DFT results

r²SCAN predicts that RaNb2O6 (space group P21/c) has a F_vib(50 K) of 64 meV/atom, a F_vib(100 K) of 61 meV/atom, a F_vib(200 K) of 50 meV/atom, a F_vib(298 K) of 31 meV/atom, a F_vib(600 K) of -63 meV/atom and a F_vib(1000 K) of -244 meV/atom.
HSE06 with spin–orbit coupling predicts that n-type carriers in LiH2C5O4 (space group P-1) (remark: The electrons are so heavy that they may hop rather than move in bands, which the calculation assumes) has a Seebeck coefficient at 300 K and a carrier concentration of 1e+18 cm⁻³ of -720 μV/K, a Seebeck coefficient at 300 K and a carrier concentration of 1e+19 cm⁻³ of -522 μV/K, a Seebeck coefficient at 300 K and a carrier concentration of 1e+20 cm⁻³ of -324 μV/K and a Seebeck coefficient at 300 K and a carrier concentration of 1e+21 cm⁻³ of -127 μV/K.
r²SCAN predicts that Sr4N2Se (space group Cmcm) (300 K) has an ω at 50% κ_ph accumulation (100 nm grains) of 68 1/cm and an ω at 90% κ_ph accumulation (100 nm grains) of 229 1/cm.
r²SCAN+rVV10 gives MgCd3Se4 (space group P-43m) (at 300 K) a cutoff frequency for 50% of the phonon heat transport of 26 1/cm and a cutoff frequency for 90% of the phonon heat transport of 62 1/cm.
r²SCAN predicts that ordered In1.5Ga0.5O3 (space group R-3) has a dimensionless Fröhlich coupling strength for electrons of 0.953, a polaronic binding energy of a conduction electron of 69 meV, a polaronic electron mass of 0.25 m_0 and a mean LO phonon frequency ω_LO of 71 meV.
Experiment gives WO3 (P21/c) a bulk modulus of 27 GPa. r²SCAN predicts that WO3 (space group Pbcm) has a B_0 of 156 GPa.
r²SCAN gives AlB2 (space group P6/mmm) a ħω_ph at 50% of cumulative ρ(77 K) of 27 meV.
r²SCAN predicts that PrBi2O4Br (space group P4/mmm) (300 K) has a lattice thermal conductivity κ_L of an individual 100 nm crystallite along the a axis of 5.9 W/(m·K), a lattice thermal conductivity along the b axis within a single 100 nm grain of 5.9 W/(m·K) and a single-grain lattice thermal conductivity κ_l (c axis, 100 nm grain) of 0.71 W/(m·K).
r²SCAN+U predicts that rhombohedral CuFeO2 (300 K) has a κ-weighted median phonon group velocity for transport along the least conductive direction of 2.5 km/s and a median phonon scattering time for heat-carrying modes in the direction of poorest heat conduction of 28 ps.
HSE06 with spin–orbit coupling gives electrons in PbS (space group Pm-3m) a peak τ-scaled power factor σS²/τ at 300 K of 0.98 ×10¹⁰ W/(m K² s).
r²SCAN with spin–orbit coupling predicts that p-type conduction in TbMoO4Cl (space group C2/m) has a Seebeck coefficient at 600 K and a carrier concentration of 1e+18 cm⁻³ of 749 μV/K, a Seebeck coefficient at 600 K and a carrier concentration of 1e+19 cm⁻³ of 550 μV/K, a Seebeck coefficient at 600 K and a carrier concentration of 1e+20 cm⁻³ of 351 μV/K and a Seebeck coefficient at 600 K and a carrier concentration of 1e+21 cm⁻³ of 143 μV/K.
r²SCAN predicts that wurtzite-derived MnGeN2 (600 K) has a cutoff frequency for 50% of the phonon heat transport of 77 1/cm and a cutoff frequency for 90% of the phonon heat transport of 167 1/cm.